First-principles data

Q: What does rev-vdW-DF2 give for an ordered monolayer of the phosphonic acid C6H7O3P (R-PO(OH)2 → RPO3* + H2, R = phenyl) on pristine Co(0001) (3.81 molecules/nm², 2 per cell) (remark: not checked against measurements; uncertain by about 0.2 μB)?
A: The m_spin(coated FM slab) − m_spin(uncoated FM slab) is 0.2 μB per molecule.